{"compound": "La4RuPt3", "space_group": "Pmm2", "method": "r²SCAN", "remark": "the crystal is unstable", "energy release (−ΔE) on reactive uptake of H₂ [eV per molecule]": 1.89}
{"compound": "Ti3Rh2", "space_group": "I4/mmm", "method": "r²SCAN", "remark": "the crystal is unstable", "energy release (−ΔE) on reactive uptake of H₂ [eV per molecule]": 1.35}